Calculated properties

| crystal | symmetry | case | functional | calculated widest gap near the Fermi level [eV] | calculated gap between filled and empty levels [eV] |
|---|---|---|---|---|---|
| germanium nitride | I-43d, No. 220 | O_N, 1 in 16 | GGA-PBE | 1.070 | 0.000 |